First-principles data

Al2InGa3Sb6 (Cm, monoclinic), (010) face, 19.7 Å film by LAK => electron affinity 3.89 eV
ordered In0.5Ga0.5Se (R3m, rhombohedral) by PBE+D3(BJ) => lowest optical phonon at the zone centre (negative if imaginary) 44.22 cm⁻¹
TiNbN2 (I41/amd, tetragonal), (001) face, 6.5 Å film by GGA-PBE => work function 2.88 eV
Sb2Se2Te (R3m, rhombohedral), two-dimensional crystal, 3 layers by PBE+D3(BJ) => mean distance to the nearest neighbour 2.909 Å, height between the outermost atoms 26.22 Å, mean spacing of the layers 9.633 Å
A15 Mo3Al (Pm-3n), Mn substituting for Al, 25% Mn by GGA-PBE => lattice constant a 4.965 Å, mean distance from the doped site to its 12 nearest neighbours 2.763 Å, change in volume per atom -0.237 %
CdZnSeTe (Cm, monoclinic) by r²SCAN => computed widest gap near the Fermi level 0.648 eV, computed gap between filled and empty levels 0.648 eV
Y3C2Br (P-3m1), (11-20) surface, 3.6 Å film by GGA-PBE => work function 2.19 eV
cassiterite (SnO2), neutral Sn monovacancy, 24-atom cell by PBEsol+D3(BJ) => net spin moment of the cell 4 μB, largest spin moment on one atom 0.649 μB
NbWCN (Pmm2, orthorhombic), substitutional Hf impurity at the W site, under -4.5% of biaxial strain in the (010) plane (on the ordered crystal's own axes), 1 in 8 by r²SCAN => substitution energy -0.75 eV
ordered GaAs0.8Sb0.2 (Cm, monoclinic), substitutional Si impurity at the As site (site 3 of 4), 1 in 12 by GGA-PBEsol (remark: doubtful) => substitution energy 1.06 eV
InSb, (110)-oriented slab, about 9 Å thick, with P for the outermost Sb by GGA-PBE => ionization energy 4.86 eV
SnGeBi3SbTe8 (Cm, monoclinic) by PBE+D3(BJ) (remark: doubtful: the gap is so narrow that the bands may be inverted) => hole mass (harmonic mean over directions) 0.175 m_e
ordered In0.75Ga0.25N (Cm, monoclinic), (010) face, 8.6 Å film by GGA-PBEsol => ionization energy 5.45 eV
Cu (Fm-3m), (110) surface, 3.8 Å film by GGA-PBE => work function 4.36 eV; vs lab value: work function 4.7 eV (fcc, (110) face)
CuInSSe (R3m, rhombohedral) by GGA-PBE => lattice constant a 4.024 Å, lattice constant c 20.10 Å
ordered Sn0.25Ge0.75 (P3m1, trigonal), substitutional Ga impurity at the Ge site (site 3 of 9), 1 in 27 by r²SCAN => computed widest gap near the Fermi level 0.217 eV, computed gap between filled and empty levels 0.000 eV